Calculated properties

CaLaPt4Sn2 intermetallic (P-6m2), Pb_Sn, 1 of 8 replaced
functional: r2SCAN
DOS within ~0.4 eV of EF: 0.476 states/eV per atom

W4CoCuAl10 intermetallic (P4/mmm), Re_W (next to 8 Al and 4 Cu), 25% Re-doped
functional: MS-PBEl
DOS within ~0.4 eV of EF: 0.346 states/eV per atom
degree of spin polarisation around EF: -13.26 %
total spin magnetic moment of the cell: 2.248 μB
maximum spin magnetic moment on a single atom: 1.565 μB

lanthanum aluminum silicide La3Al4Si6 (P-3m1), V_La[0] (12-fold site), 52-atom host supercell
functional: r²SCAN-L
DOS within ~0.4 eV of EF: 0.325 states/eV per atom

ScZrRu2 (Fm-3m), neutral Ru-on-Zr antisite, 32-atom cell
functional: PBEsol
remark: doubtful: the average over energy may be far from the value at the Fermi level itself, and can even change the other way
DOS within ~0.4 eV of EF: 0.515 states/eV per atom

iridium platinum germanide IrPtGe (F-43m)
functional: BEEF-vdW
DOS within ~0.4 eV of EF: 0.367 states/eV per atom

Ca3Au4Zn2In2 intermetallic (P-3m1), In_Zn[0], 33-atom host supercell
functional: PBEsol
DOS within ~0.4 eV of EF: 0.473 states/eV per atom

iron bismuth oxide FeBiO4 (Cmmm), V_O[0] (4-fold site), 24-atom host supercell
functional: HSE06
DOS within ~0.4 eV of EF: 0.019 states/eV per atom
maximum spin magnetic moment on a single atom: 4.181 μB

MgCd3Ta2Pd18 intermetallic (I4mm)
functional: r2SCAN
DOS within ~0.4 eV of EF: 0.638 states/eV per atom
formation energy referenced to the P4/mmm phases of Mg2TaPd9 and Cd2TaPd9: 0.695 meV per atom